First-principles data

TlAuI4 (#14); r²SCAN+rVV10; calculated density: 6.61 g/cc; E_coh: 2.27 eV/atom
Cu2GeTe3 (#44); r²SCAN+rVV10; total magnetic moment per atom: 0.00 Bohr magnetons per atom
Na2PdC2 (#164); r²SCAN+rVV10; compression modulus: 52 GPa
LuYO2I2 (#160); HSE06 hybrid DFT; calculated band gap: 3.14 eV
SrThZn4Ge4 (#123); r²SCAN+rVV10; volume per atom: 19.8 Å³/atom
Cs2CuNbSe4 (#70); r²SCAN+rVV10; total magnetic moment per atom: 0.00 Bohr magnetons per atom
CsMgVO4 (F-43m); r2SCAN meta-GGA; total magnetic moment per atom: 0.00 Bohr magnetons per atom
LiCuNbO4 (#15); DFT-LDA; volume per atom: 10.8 Å³/atom
Rb3CrMn2P3 (#67); r2SCAN meta-GGA; volume per atom: 24.8 Å³/atom
SrNi2(PO4)2·2H2O (#12); r²SCAN+U; maximum local moment m_max: 1.72 Bohr magnetons; magnetisation μ0M: 0.00 T; energy advantage of parallel spin alignment over the best alternative arrangement: -1 meV per magnetic atom
orthorhombic TiNiSi (#62); r2SCAN meta-GGA; elastic shear modulus: 115 GPa; modulus of elasticity: 286 GPa
ThTi2O6 (#12); DFT (PBEsol); calculated band gap: 2.99 eV